Calculated properties

- α-cristobalite SiO2(101) with 4.9 single silanols per nm², etch step H(g) → H (on its neighbour O), with none of the surface's bonds parted, though O-Si is stretched to 2.3 Å (the first reaction of H• near the Si-O back bond of (*O)2(*S)SiF; S in place of one of the site's O neighbours), 1.63 nm² cell: r2SCAN+rVV10 (remark: not checked against measurements) binding energy of the reactant on the surface before reaction (negative if bound) -0.08 eV, E(product) − E(separated reactants) 0.72 eV